r²SCAN run on InNaCs2H6 (Fm-3m) finished: static εr = 9.8
r²SCAN run on MgZnO2 (Cmmm), -0.75% biaxial strain in the (001) plane finished: longest O bond length in the first coordination shell = 2.007 Å, relative change in the (001) interplanar spacing = 0.755 %
GGA-PBEsol run on NbTiGe (Pmmn), on the lattice of TiMoGe finished: room-temperature resistivity = 33.9 uOhm cm
r²SCAN run on KRbO6 (C2/m) finished: lattice parameter a = 7.518 Å, cell parameter along the b axis = 5.486 Å, lattice constant c = 6.590 Å, calculated density = 2.698 g/cm3, average distance from each atom to its closest neighbor = 1.663 Å, conventional unit-cell parameter β = 92.52 deg
HSE run on Lu4C2SSe (P-6m2) finished: E_form = -1.41 eV atom⁻¹
GGA-PBEsol run on Mg2SSe (R-3m), +1% biaxial strain in the (0001) plane, other dimensions held finished: theoretical smallest direct gap = 2.608 eV
PET-OMat-S+D3(BJ) (machine-learned potential) run on TlRbCs2Cl4 (I4/mmm) finished: volume per atom = 38.5 A^3/atom
PET-OMat-S+D3(BJ) (machine-learned potential) run on antiperovskite SnCa3O, +2.25% biaxial strain in the (110) plane, other dimensions held finished: ΔE vs. the undeformed cell = 9.946 meV/atom, mean in-plane stress (negative in compression) = 3.073 GPa
GGA-PBEsol run on AlPtRuNb (I-4m2) finished: compression modulus = 238 GPa
SevenNet-l3i5 (machine-learned potential) run on Zn4SSe2Te (P4/mmm) finished: E_form = -0.36 eV atom⁻¹
mBEEF run on WVNbZr (F-43m), on the lattice of TiNbVW finished: density of states within about 0.2 eV of the Fermi energy = 1.287 states/eV per atom, Fermi velocity averaged over the Fermi surface = 4.649 10⁵ m/s
HSE run on Ga2In2BN5 (R3m) finished: theoretical bandgap = 1.49 eV
HSE run on Zn2HgSeTe2 (Imm2), +1% uniaxial strain along [010] finished: longest Hg bond length in the first coordination shell = 2.803 Å, strain averaged over the two transverse directions = -0.298 %
GGA-PBEsol run on Ag2ZnAuLa2 (Cm) finished: E_form = -0.45 eV atom⁻¹
PET-OMat-S (machine-learned potential) run on InK2RbCl4 (P2/m) finished: GH = 8.29 GPa, Hill-averaged Young's modulus = 21.39 GPa, VRH Poisson's ratio = 0.291, isotropic aggregate VP = 3.312 km/s, transverse sound velocity vt of the polycrystalline aggregate = 1.800 km/s, ΘD (elastic) = 184.3 K
WC run on NbMg5O6 (C2/m) (remark: doubtful: a missing or small moment may come from starting with too little spin, or none) finished: density of states within about 0.4 eV of the Fermi energy = 0.569 states/eV per atom
SCAN+rVV10 run on Te5Se3O16 (Pm) (remark: doubtful) finished: hole effective mass (harmonic mean over directions) = 1.179 m₀
r²SCAN run on CdCaO2 (P4/mmm) finished: volume per atom = 13.4 A^3/atom
HSE run on Cr7Ge (Pm-3), +1% biaxial strain in the (001) plane finished: density of states within about 0.2 eV of the Fermi energy = 0.444 states/eV per atom, ΔE vs. the undeformed cell = 4.267 meV/atom, mean in-plane stress (negative in compression) = 5.926 GPa
HSE06+D3(BJ) run on ditungsten trioxide (P63/mmc) finished: theoretical bandgap = 0.00 eV
BEEF-vdW run on Ir4ZrHf3As4 (P-43m) finished: E_form = -0.83 eV atom⁻¹
OFR2 run on BiAg3Se4 (C2/m) finished: volume per atom = 22.4 A^3/atom
r²SCAN run on SnSi5C6 (P-4m2) finished: minimum optical phonon frequency ω_min at the Γ point (imaginary modes negative) = 132.2 cm⁻¹, directionally averaged lattice thermal conductivity κL at 300 K = 158.1 W/m·K, κph(300 K) perpendicular to the c axis = 200.7 W/m·K, κL along the c axis at 300 K = 72.91 W/m·K, mean κ_lat of the monoisotopic crystal at T = 300 K = 195.9 W/m·K
HSE run on Cd5MgS3Se3 (P3m1) finished: electron band mass = 0.16 m₀